monoclinic HfO2 (P21/c), titanium-sulfur pair (Ti_Hf–S_O), charge -2, spin 1, on the O site with 3 Hf at a mean 2.08 Å, about C1 symmetry, nucleus: S with 1 Ti at 2.33 Å and 3 Hf at 2.36 to 3.07 Å, part of the defect, 2.33 Å from the atom with the most spin by PBEsol on HSE06 geometries → ³³S nuclear quadrupole coupling constant -7.52 MHz, N↑ − N↓ in the atom's Voronoi cell 0.032 electrons
Si (Fd-3m), Se dopant on the Si lattice site at the Shockley partial with 90° between its line and Burgers vector, Burgers vector 1/6⟨112⟩, line along ⟨110⟩, glide plane (111), core structure: glide set, with the single-period reconstruction, one defect per 15.4 Å of line by HSE06 on r2SCAN geometries (remark: not checked against measurements) → stable q (core site, EF − EV = Eg/2) 0.00 e, ground-state charge of the defect in bulk material away from the dislocation, EF at the middle of the band gap 1 e, charge transition level ε(+1/0) at the dislocation core, relative to the bulk VBM 0.43 eV, ε(+2/+1) − E_VBM in the bulk 0.56 eV, ε(+1/0) − E_VBM in the bulk 0.92 eV